DFT-r2SCAN gives the Σ3 (221̄)/(001)[11̄0] asymmetric tilt boundary in a diamond-cubic Si bicrystal (remark: from thin grains and few k-points, so it can be tenths of an eV off; the two grains' band edges are offset, which narrows the gap) a highest occupied state energy referenced to the bulk valence-band maximum of 0.23 eV and a lowest unoccupied level minus the bulk CBM of -0.24 eV.